Compound, Case, Theory, Remark, Result
the reaction Al(CH3CH(CH2)CH3)(Cp)* → Al(CH3CH(CH2)CH3)* + (Cp)* on Al-terminated θ-CuAl2(001), -, harmonic transition-state theory on r²SCAN+rVV10//rev-vdW-DF2, the same calculation in rev-vdW-DF2 missed its lab check on barriers; the path may not begin at the reactant's pose; no saddle was found on the path, "log10 of the reverse rate constant in s⁻¹ at 300 °C, per site at unit coverages 9.7"
AlF2I* → AlFI* + F* on Al/Ir-terminated IrAl(110), -, harmonic transition-state theory on r²SCAN+rVV10//rev-vdW-DF2, the same calculation in rev-vdW-DF2 missed its lab check on barriers, "log10 of the reverse rate constant in s⁻¹ at 300 °C, per site at unit coverages 10.1; reactive sticking coefficient at 300 °C (log10) 0.0"
reaction cyclo[CH(Si)CHCHCHCH]* → (Cp)* + Si* on Ni-terminated δ-Ni2Si(100) (axes b < a < c), -, harmonic transition-state theory on r²SCAN+rVV10//rev-vdW-DF2, the same calculation in rev-vdW-DF2 missed its lab check on barriers; the surface itself rearranges, "log10 of the reverse rate constant in s⁻¹ at 300 °C, per site at unit coverages 10.2"
elementary step *SiI3OC(CH3)(CHC(CH3)(O)) → *acac + *SiI3 over NiSi2(111) (Si-terminated), acac: acetylacetonate, harmonic transition-state theory on optB88-vdW//rev-vdW-DF2, "the same calculation in rev-vdW-DF2 missed its lab check on barriers; only an estimate, as no saddle converged", "log10 of the reverse rate constant in s⁻¹ at 300 °C, per site at unit coverages 3.3; reactive sticking coefficient at 300 °C (log10) 0.0"